Simulation summary

PBEsol ΔSCF on r2SCAN+rVV10 geometries gives a Se atom (in HSe; bonded to H, and to Si and Ti of the surface) of reacted H2Se (split into HSe (on Si and Ti) and H (on Si and Ti)) on bare C54-TiSi2(001) (coverage 0.64 per nm²) (remark: not checked against measurements; the thin slab distorts; the surface is metastable, as it has a lower form; other products may be lower) a Se 3d5/2 BE shift from Se with 2 bonded H neighbors in H₂Se vapor (WF of the adsorbate-free surface added) of -3.75 eV.
PBEsol ΔSCF on r2SCAN+rVV10 geometries predicts that a Se atom (bonded to 2 H, and to Al of the surface) of intact adsorbed H2Se on clean (0001) face of Al₂O₃ in the alpha phase (coverage = 0.73/nm2) (remark: not checked against measurements; at best metastable, as a reacted form is lower) has a Se 3d5/2 XPS peak shift in binding energy, referenced to Se with 2 bonded H neighbours in H₂Se vapour of -0.49 eV.